At the r2SCAN meta-GGA level, Ba2Ni2Zn (Immm) shows a free-carrier plasma frequency of 3.45 eV, a r.m.s. Fermi speed of 3.83 ×10⁵ m/s, an interconnect figure of merit ρλ of 17.6 ×10⁻¹⁶ Ω m², a minimum unscreened plasma frequency of 2.19 eV, a largest intraband plasma frequency of 4.22 eV and a resistivity–mean free path product along the best axis of 13.5 ×10⁻¹⁶ Ω m².